DFT results

* Si(100)-(2×1), with one H on each dimer atom, band of the bend of CH bonded to two C and Ru (mixed with the skeletal bend at CH bonded to two C and Ru; the 6th highest in wavenumber of 6 such; 5 modes per cell) at the reacting site after the step Si-H* + RuCp2 → Si-Ru(C5H5)* + CpH, 1.2 nm² cell: r²SCAN+rVV10 (remark: the product may have lower forms) harmonic wavenumber of the band's lowest mode 820 cm-1, harmonic wavenumber of the band's highest mode 863 cm-1
* adsorbate-free (0001) surface of the α polymorph of Al₂O₃, band of the C-H stretch of CH3 bonded to N (the 2nd highest in wavenumber of 3 such; 2 modes per cell) at the reacting site after the step SiMe3(NMe2) → SiMe3* + NMe2*, 1.4 nm² cell: r²SCAN+rVV10 (remark: such values missed their lab check in r2SCAN+rVV10; the product may have lower forms) harmonic wavenumber of the band's lowest mode 2924 cm-1, harmonic wavenumber of the band's highest mode 2928 cm-1
* α-cristobalite SiO2(101) with 4.9 single silanols per nm², band of the bend of OH bonded to Si (mixed with the Si-O stretch of OH bonded to Si; 3 modes per cell) at the reacting site after the step O-H* + HfCl4 → O-HfCl3* + HCl, 1.6 nm² cell: r²SCAN+rVV10 (remark: such values missed their lab check in r2SCAN+rVV10; the product may have lower forms; less sure, as it couples to atoms that were held) harmonic wavenumber of the band's lowest mode 859 cm-1, harmonic wavenumber of the band's highest mode 910 cm-1, harmonic wavenumber (as seen by a field normal to the surface) 889 cm-1, harmonic wavenumber (as seen by a field parallel to the surface) 875 cm-1
* Si0.5Ge0.5(100)-(2×1), with one H on each dimer atom, band of the bend of GeH bonded to Ge and two Si (2 modes per cell) at the reacting site before the step Si-H* + Hf(NMe2)4 → Si-Hf(NMe2)3* + HNMe2, 1.2 nm² cell: r²SCAN+rVV10 (remark: one random arrangement of the alloy) harmonic wavenumber of the band's lowest mode 558 cm-1, harmonic wavenumber of the band's highest mode 568 cm-1